First-principles data

a 4-layer stack of MoS2 in AbA BaB AbA BaB stacking, sites lettered from the bottom, anions in capitals; LDA (remark: not checked against measurements); average electrostatic potential at the atoms of layer 2 relative to those of layer 1 (layers numbered from the bottom) 12.9 mV; average electrostatic potential at the atoms of layer 3 relative to those of layer 2 (layers numbered from the bottom) 0.0 mV; average electrostatic potential at the atoms of layer 4 relative to those of layer 3 (layers numbered from the bottom) -12.9 mV
a 5-layer stack of MoSe2 in AbA BcB AbA BcB AbA stacking, sites lettered from the bottom, anions in capitals; r²SCAN+rVV10 (remark: not checked against measurements); average electrostatic potential at the atoms of layer 2 relative to those of layer 1 (layers numbered from the bottom) -38.3 mV; transferred electron density Δn from layer 1 (lower) to layer 2 (upper) 1.42 ×10¹² cm⁻²; average electrostatic potential at the atoms of layer 3 relative to those of layer 2 (layers numbered from the bottom) 46.2 mV; transferred electron density Δn from layer 2 (lower) to layer 3 (upper) -1.54 ×10¹² cm⁻²; average electrostatic potential at the atoms of layer 4 relative to those of layer 3 (layers numbered from the bottom) -46.2 mV; transferred electron density Δn from layer 3 (lower) to layer 4 (upper) 1.54 ×10¹² cm⁻²
4-layer stack of H-MoTe2 in AbA BaB AcA CaC stacking, stacking notation starts at the bottom, capitals mark anions; HSE06 on r²SCAN+rVV10 geometries (remark: not checked against measurements); average electrostatic potential at the atoms of layer 2 relative to those of layer 1 (layers numbered from the bottom) 7.3 mV; average electrostatic potential at the atoms of layer 3 relative to those of layer 2 (layers numbered from the bottom) -50.4 mV; average electrostatic potential at the atoms of layer 4 relative to those of layer 3 (layers numbered from the bottom) -9.1 mV
a 5-layer stack of WS2 in AbA CaC AbA CaC AcA stacking, sites lettered from the bottom, anions in capitals; r²SCAN+rVV10 (remark: not checked against measurements); average electrostatic potential at the atoms of layer 2 relative to those of layer 1 (layers numbered from the bottom) 60.7 mV; transferred electron density Δn from layer 1 (lower) to layer 2 (upper) -1.74 ×10¹² cm⁻²; average electrostatic potential at the atoms of layer 3 relative to those of layer 2 (layers numbered from the bottom) -54.2 mV; transferred electron density Δn from layer 2 (lower) to layer 3 (upper) 1.74 ×10¹² cm⁻²; average electrostatic potential at the atoms of layer 4 relative to those of layer 3 (layers numbered from the bottom) 54.0 mV; transferred electron density Δn from layer 3 (lower) to layer 4 (upper) -1.70 ×10¹² cm⁻²
a 4-layer stack of BN in Ab Ba Ab Ba stacking, sites lettered from the bottom, anions in capitals; HSE06 on r²SCAN+rVV10 geometries (remark: not checked against measurements); average electrostatic potential at the atoms of layer 2 relative to those of layer 1 (layers numbered from the bottom) 22.8 mV; average electrostatic potential at the atoms of layer 3 relative to those of layer 2 (layers numbered from the bottom) -0.1 mV; average electrostatic potential at the atoms of layer 4 relative to those of layer 3 (layers numbered from the bottom) -22.5 mV
a 4-layer stack of WSe2 in AbA BaB AcA CaC stacking, sites lettered from the bottom, anions in capitals; HSE06 on r²SCAN+rVV10 geometries (remark: not checked against measurements); average electrostatic potential at the atoms of layer 2 relative to those of layer 1 (layers numbered from the bottom) 7.2 mV; average electrostatic potential at the atoms of layer 3 relative to those of layer 2 (layers numbered from the bottom) -45.4 mV; average electrostatic potential at the atoms of layer 4 relative to those of layer 3 (layers numbered from the bottom) -8.2 mV
4-layer stack of InSe in AbbA BaaB AbbA BaaB stacking, stacking notation starts at the bottom, capitals mark anions; rev-vdW-DF2 with spin-orbit coupling (remark: not checked against measurements); average electrostatic potential at the atoms of layer 2 relative to those of layer 1 (layers numbered from the bottom) 19.1 mV; average electrostatic potential at the atoms of layer 3 relative to those of layer 2 (layers numbered from the bottom) 0.0 mV; average electrostatic potential at the atoms of layer 4 relative to those of layer 3 (layers numbered from the bottom) -19.1 mV
stack of α-In2Se3 (fourfold side up), α-In2Se3 (fourfold side down) and α-In2Se3 (fourfold side down) (bottom to top) in AcBbA CbBaC AbBcA stacking, stacking notation starts at the bottom, capitals mark anions; optB86b-vdW (remark: not checked against measurements; rough, as the gap is nearly or fully closed); average electrostatic potential at the atoms of layer 2 relative to those of layer 1 (layers numbered from the bottom) 158.1 mV; average electrostatic potential at the atoms of layer 3 relative to those of layer 2 (layers numbered from the bottom) -816.8 mV
5-layer stack of GaS in AbbA CaaC AbbA CaaC AbbA stacking, stacking notation starts at the bottom, capitals mark anions; LDA (remark: not checked against measurements); average electrostatic potential at the atoms of layer 2 relative to those of layer 1 (layers numbered from the bottom) 29.1 mV; average electrostatic potential at the atoms of layer 3 relative to those of layer 2 (layers numbered from the bottom) -24.1 mV; average electrostatic potential at the atoms of layer 4 relative to those of layer 3 (layers numbered from the bottom) 24.1 mV; average electrostatic potential at the atoms of layer 5 relative to those of layer 4 (layers numbered from the bottom) -29.1 mV